crystal & case & theory & remark & result \\
\hline
amorphous In-Ga-Zn oxide (In:Ga:Zn = 1:1:2) & O atom (bonded to 2 Ga; 3.14 Å from the defect) at an O vacancy holding one H (charge +1; as H on metal; the missing O was bonded to 1 In and 2 Zn; nearest metals Zn at 1.9 Å, Zn at 1.9 Å, In at 2.8 Å, Ga at 3.2 Å and Ga at 3.4 Å) & r²SCAN & not checked against measurements; a learned potential made the glass; without the cell's charged background, about 0.2 eV higher per unit of positive charge; with the core hole its sign may differ & initial-state oxygen 1s core-electron binding energy minus its mean value in the film without defects -0.47 eV; O 1s BE shift (initial state only, same atom, defective minus pristine) -0.03 eV \\
pristine molybdenum (110) substrate & Si atom (bonded to 2 Cl, and to 3 Mo of the surface) of intact adsorbed SiCl2, coverage 0.89 per nm² & RPBE ΔSCF on r²SCAN+rVV10 geometries & not checked against measurements; at best metastable, as a reacted form is lower & work-function-corrected Si 2p3/2 binding energy shift vs. Si with 2 bonded Cl neighbours in SiCl$_{2}$ vapour (Φ of the adsorbate-free surface added) -4.57 eV \\
heavily tellurium-doped GaAlAs$_{2}$ (P-4m2) with 6.25% arsenic-site substitution (1.4×10²¹ cm⁻³) & ordered alloy, periodic array of neutral dopants, at the undoped r2SCAN lattice, no spin-orbit coupling & LAK on r²SCAN geometries & the same calculation in HSE06 missed its lab check & c-axis electron conductivity mass of the pristine host under equivalent rigid-band n-type doping 0.424 m_e; optical mass tensor component normal to c for undoped host bands rigidly filled to the same electron density 0.369 m_e \\
amorphous InGaZnO4 (cooled at 3 K/ps) & O atom (neighbours Zn at 1.94 Å (which has 4 O), Zn at 2.03 Å (4 O), Zn at 2.11 Å (4 O), In at 2.13 Å (6 O); 3.46 Å from the defect) at an O vacancy (charge +2; the missing O was bonded to 2 In and 2 Zn; nearest metals Zn at 2.1 Å, In at 2.2 Å, In at 2.3 Å, Zn at 2.5 Å and Ga at 2.7 Å) & r²SCAN & not checked against measurements; a learned potential made the glass; includes a lasting rearrangement of the glass; without the cell's charged background, about 0.2 eV higher per unit of positive charge; with the core hole its sign may differ & initial-state oxygen 1s core-electron binding energy minus its mean value in the film without defects -0.11 eV; O 1s BE shift (initial state only, same atom, defective minus pristine) 0.62 eV \\